First-principles data

rutile TiO2/HfO2 (001) superlattice, 3 then 3 cation planes per repeat, zero-stress cell, Amm2 (No. 38), axes as in ideal rutile, a ≤ b
functional: DFT-LDA
remark: not checked against measurements; functionals give different space groups
length of lattice vector a: 4.680 angstrom
lattice parameter b: 4.680 angstrom
c lattice parameter: 3.061 angstrom
V_cell/Z: 33.52 Å³
maximum lattice angle deviation from 90°: 0.3 degrees

MgO:Be (rock salt, 4 Be_Mg in 16 f.u.), single SQS, (111) film under +2% biaxial strain, space group P1, pseudocubic axes a ≤ b ≤ c
functional: r²SCAN+rVV10
remark: not checked against measurements; for one orientation of the dopants
length of lattice vector a: 4.189 angstrom
lattice parameter b: 4.203 angstrom
c lattice parameter: 4.223 angstrom
V_cell/Z: 18.55 Å³
maximum lattice angle deviation from 90°: 2.5 degrees

wurtzite Al0.167Ga0.833N, 180° domain wall, (11-20) wall plane, armchair inversion domain boundary, single random configuration of 240 sites
functional: r²SCAN+rVV10
a-axis lattice parameter (single domain): 3.164 angstrom
cell length c (monodomain): 5.145 angstrom

wurtzite Al0.67Sc0.33N with 12.5% B on the cation sublattice, relaxed lattice parameters and positions (zero stress), one Al26Sc16B6N48 SQS, no configurational averaging
functional: HSE06 hybrid DFT
remark: not checked against measurements
unit-cell dimension a: 3.239 angstrom
c-axis lattice constant: 4.896 angstrom

wurtzite AlN with Mg on 8.33% of the cation sites and Ta on 4.17% of the cation sites, stress-free, one quasi-random Al42Mg4Ta2N48 cell
functional: r²SCAN+rVV10
remark: not checked against measurements
unit-cell dimension a: 3.141 angstrom
c-axis lattice constant: 4.999 angstrom

wurtzite AlN co-doped with Sr (4.17% of cation sites) and Zr (4.17% of cation sites), relaxed lattice parameters and positions (zero stress), one Al44Sr2Zr2N48 SQS, no configurational averaging
functional: HSE06 hybrid DFT
remark: not checked against measurements
unit-cell dimension a: 3.164 angstrom
c-axis lattice constant: 5.019 angstrom

vacancy-compensated layered hexagonal GaN (buckling fixed at zero, 12.5 cation% Be, 4.17% of N sites vacant), relaxed lattice parameters and positions (zero stress), one Ga42Be6N46 SQS, no configurational averaging
functional: GGA-PBEsol
remark: not checked against measurements
unit-cell dimension a: 3.283 angstrom
c-axis lattice constant: 4.679 angstrom

layered hexagonal (held flat) Al0.67Sc0.33N with Ga on 16.7% of the cation sites, clamped to the wurtzite phase's (0001) plane at -3% biaxial strain, one quasi-random Al24Sc16Ga8N48 cell
functional: r²SCAN+rVV10
remark: not checked against measurements
unit-cell dimension a: 3.172 angstrom
c-axis lattice constant: 4.829 angstrom

perovskite-type SrTiO3 with 2 Al on the Ti sublattice and 1 vacancy on the O sublattice per 8 formula units, lowest arrangement found, stress-free, space group Amm2, pseudocubic axes a ≤ b ≤ c
functional: GGA-PBEsol
remark: not checked against measurements
length of lattice vector a: 3.852 angstrom
lattice parameter b: 3.852 angstrom
c lattice parameter: 3.889 angstrom
V_cell/Z: 57.71 Å³
mean bridging-anion bond angle between neighbouring octahedra: 171.4 degrees

wurtzite AlN co-doped with Zn (8.33% of cation sites) and Ge (8.33% of cation sites), relaxed lattice parameters and positions (zero stress), one Al40Zn4Ge4N48 SQS, no configurational averaging
functional: GGA-PBEsol
remark: not checked against measurements
unit-cell dimension a: 3.125 angstrom
c-axis lattice constant: 5.025 angstrom

Pca2₁ HfO2 with 6.25% Ce on the cation sites, relaxed lattice parameters and positions (zero stress), one Hf30Ce2O64 SQS, no configurational averaging
functional: r2SCAN meta-GGA
unit-cell dimension a: 5.268 angstrom
lattice constant b: 5.058 angstrom
c-axis lattice constant: 5.089 angstrom

wurtzite AlN with 33.3% Er on the cation sublattice, relaxed lattice parameters and positions (zero stress), one Al32Er16N48 SQS, no configurational averaging
functional: GGA-PBEsol
remark: not checked against measurements
unit-cell dimension a: 3.338 angstrom
c-axis lattice constant: 5.142 angstrom

layered hexagonal Al0.67Sc0.33N alloyed with B (2.08% of the cation sublattice), flat layers imposed, relaxed lattice parameters and positions (zero stress), one Al31Sc16BN48 SQS, no configurational averaging
functional: r2SCAN meta-GGA
remark: not checked against measurements
unit-cell dimension a: 3.410 angstrom
c-axis lattice constant: 4.328 angstrom

wurtzite AlN with 8.33% La on the cation sublattice, (0001) film, equibiaxial strain +1%, one SQS realization, cell contents Al44La4N48
functional: r²SCAN+rVV10
remark: not checked against measurements
unit-cell dimension a: 3.211 angstrom
c-axis lattice constant: 5.042 angstrom

the 180° domain wall on (10-10) in wurtzite Al0.833Sc0.167N, the zigzag inversion boundary IDB*, one random arrangement of 216 sites
functional: r²SCAN+rVV10
a-axis lattice parameter (single domain): 3.179 angstrom
cell length c (monodomain): 5.005 angstrom

perovskite LaErO3, stress-free, space group Pnma, pseudocubic axes a ≤ b ≤ c
functional: DFT-LDA
remark: this method missed its lab check
length of lattice vector a: 4.149 angstrom
lattice parameter b: 4.149 angstrom
c lattice parameter: 4.152 angstrom
V_cell/Z: 71.42 Å³

wurtzite GaN co-doped with Ca (4.17% of cation sites) and Hf (4.17% of cation sites), relaxed lattice parameters and positions (zero stress), one Ga44Ca2Hf2N48 SQS, no configurational averaging
functional: DFT-LDA
remark: not checked against measurements
unit-cell dimension a: 3.193 angstrom
c-axis lattice constant: 5.167 angstrom

zinc blende AlN doped with 33.3% Nd on the cation sites, relaxed lattice parameters and positions (zero stress), one Al32Nd16N48 SQS, no configurational averaging
functional: r2SCAN meta-GGA
remark: not checked against measurements
unit-cell dimension a: 4.719 angstrom

B1-phase AlN with Zn occupying 8.33% and Zr occupying 8.33% of cation sites, relaxed lattice parameters and positions (zero stress), one Al40Zn4Zr4N48 SQS, no configurational averaging
functional: GGA-PBEsol
remark: not checked against measurements
unit-cell dimension a: 4.133 angstrom

zinc blende Al0.75Sc0.25N doped with 25% Ga on the cation sites, relaxed lattice parameters and positions (zero stress), one Al24Sc12Ga12N48 SQS, no configurational averaging
functional: r²SCAN+rVV10
unit-cell dimension a: 4.521 angstrom

(Ca, Si) co-doped layered hexagonal AlN with 8.33% Ca and 8.33% Si on the cation sites, layers held flat, lattice-matched in plane to wurtzite (0001), biaxially strained by -2%, one SQS supercell (Al40Ca4Si4N48)
functional: GGA-PBEsol
remark: not checked against measurements
unit-cell dimension a: 3.086 angstrom
c-axis lattice constant: 4.620 angstrom

Pca2₁ Hf0.25Zr0.75O2 with 6.25% Ge on the cation sites, relaxed lattice parameters and positions (zero stress), one Zr23Hf7Ge2O64 SQS, no configurational averaging
functional: DFT-LDA
remark: not checked against measurements
unit-cell dimension a: 5.222 angstrom
lattice constant b: 4.988 angstrom
c-axis lattice constant: 5.013 angstrom

wurtzite AlN with Ga on 8.33% of the cation sites and Gd on 8.33% of the cation sites, stress-free, one quasi-random Al40Ga4Gd4N48 cell
functional: HSE06 hybrid DFT
remark: not checked against measurements
unit-cell dimension a: 3.173 angstrom
c-axis lattice constant: 5.062 angstrom

layered hexagonal (held flat) AlN, clamped to the wurtzite phase's (0001) plane at 0% biaxial strain
functional: r²SCAN+rVV10
remark: not checked against measurements
unit-cell dimension a: 3.104 angstrom
c-axis lattice constant: 4.389 angstrom

CaPd2P2 (I4/mmm)
functional: RPBE
length of lattice vector a: 4.2219 angstrom
c lattice constant: 9.7824 angstrom
lab value: a = 4.147 Å (ThCr2Si2 type, X-ray powder diffraction)

wurtzite Al0.67Sc0.33N with 8.33% Y on the cation sublattice, (0001) film, equibiaxial strain +2%, one SQS realization, cell contents Al28Sc16Y4N48
functional: r²SCAN+rVV10
remark: not checked against measurements
unit-cell dimension a: 3.393 angstrom
c-axis lattice constant: 4.874 angstrom

sphalerite-type AlN with Zn and V occupying 8.33% and 4.17% of the cation sublattice, respectively, relaxed lattice parameters and positions (zero stress), one Al42Zn4V2N48 SQS, no configurational averaging
functional: r²SCAN+rVV10
remark: not checked against measurements
unit-cell dimension a: 4.388 angstrom

Zr3O (#155)
functional: r2SCAN meta-GGA
a_hex: 5.654 angstrom
lattice parameter c (hexagonal setting): 31.161 angstrom

PtAl2 (platinum dialuminide) (#225), isostructural with calcium fluoride
functional: RPBE
length of lattice vector a: 5.977 angstrom
lab value: a = 5.92 Å (cF12)

SrTiO3 (perovskite, 4 f.u. cell, 1 Mg in place of Ti, 2 La in place of Sr), lowest-energy configuration found, zero stress, space group P1, pseudocubic axes with a ≤ b ≤ c
functional: DFT-LDA
remark: not checked against measurements
length of lattice vector a: 3.868 angstrom
lattice parameter b: 3.869 angstrom
c lattice parameter: 3.869 angstrom
V_cell/Z: 57.90 Å³
mean bridging-anion bond angle between neighbouring octahedra: 161.8 degrees
maximum lattice angle deviation from 90°: 0.3 degrees

Pca2₁ ZrO2 with 6.25% Ti on the cation sites, (111) film, equibiaxial strain +1%, one SQS realization, cell contents Zr30Ti2O64
functional: r2SCAN meta-GGA
remark: not checked against measurements
unit-cell dimension a: 5.323 angstrom
lattice constant b: 5.067 angstrom
c-axis lattice constant: 5.094 angstrom

zinc blende Al0.83Sc0.17N doped with 2.08% In on the cation sites, relaxed lattice parameters and positions (zero stress), one Al39Sc8InN48 SQS, no configurational averaging
functional: GGA-PBEsol
remark: not checked against measurements
unit-cell dimension a: 4.467 angstrom